Simulation summary

Cs₅AuAs₂ (space group #166), substitutional Zn on the Au site, substitution level 1/4 | HSE (remark: doubtful: it includes the strain energy of another functional's geometry) | substitution energy 1.03 eV
Pd₂AuZn₃ (space group #123), neutral Au on the Pd site, calculated in a cell of 24 atoms | r²SCAN | mean outward shift of the defect site's first shell of neighbours 0.034 Å | largest shift of a host atom 0.170 Å
PtAg₂Cu₃(11-20) surface (space group #160), d_slab = 4.1 Å | GGA-PBEsol | density of states within about 0.2 eV of the Fermi level 0.565 states/eV per atom
VCrPd14 (space group P4/mmm), neutral Pd vacancy (site 3 of 5), 32-atom cell, from the pure elements | r²SCAN | formation energy 1.54 eV